Computed values

Crystal	Space group	System	Theory	Ratio of coherences' conductivity κC to total lattice thermal conductivity at 300 K (Boltzmann equation, machine-learned force field) [%]	4ph share of the total scattering rate of heat-carrying phonons at 300 K (phonon BTE with an ML potential) [%]	Phonon mean-free-path at a normalised accumulated thermal conductivity of 0.5 at 300 K (Peierls–Boltzmann equation, ML interatomic potential) [nm]	300 K lattice thermal conductivity (LTC) along a from the Peierls–Boltzmann equation using a machine-learned potential [W/(m·K)]	bb component of the lattice thermal conductivity tensor at 300 K (BTE with MLIP force constants) [W/(m·K)]	κph ∥ c (300 K, BTE, ML potential) [W/(m·K)]
In2AsP	P-4m2	temperature: 300	Boltzmann equation in PET-MAD, on a structure that the potential relaxed and DFT didn't	0.10	21.7	895.9	38.37	38.37	34.81